| compound | symmetry | system | method | result |
|---|---|---|---|---|
| Zn₅Cd₂BeSe₈ | R3m, no. 160 | - | MACE-MPA-0 (machine-learned potential) | lowest q = 0 optical phonon frequency ν_opt (minus sign if imaginary) 20.26 cm⁻¹ |
| Ca₄NAsTe | Cmcm, no. 63 | - | DFT (PBEsol) | lowest q = 0 optical phonon frequency ν_opt (minus sign if imaginary) 48.32 cm⁻¹ |
| SnGe₅ | P3m1, no. 156 | at 1.5 GPa | GFN1-xTB (tight binding) | lowest q = 0 optical phonon frequency ν_opt (minus sign if imaginary) 34.15 cm⁻¹ |
| CoAuSn | I4/mmm | - | DFT (PBEsol) | lowest q = 0 optical phonon frequency ν_opt (minus sign if imaginary) 73.37 cm⁻¹ |
| Ba₃As₂P₄N₈O₆ | P1̄, no. 2 | +2.4% uniaxial strain along [001], other dimensions held | DFT (r2SCAN) | lowest q = 0 optical phonon frequency ν_opt (minus sign if imaginary) 55.06 cm⁻¹; mean high-frequency relative permittivity 3.689; long-wavelength refractive index n_∞ averaged over polarisation directions 1.921 |
| AlZnNi | Pmmm, no. 47 | - | hybrid DFT (HSE06) | lowest q = 0 optical phonon frequency ν_opt (minus sign if imaginary) 124.8 cm⁻¹ |
| WV₂Si₆ | C222, no. 21 | - | hybrid DFT (HSE06) | lowest q = 0 optical phonon frequency ν_opt (minus sign if imaginary) 170.6 cm⁻¹ |
| PtRh2Cu | Cmmm | - | DFT (r2SCAN) | lowest q = 0 optical phonon frequency ν_opt (minus sign if imaginary) 91.94 cm⁻¹ |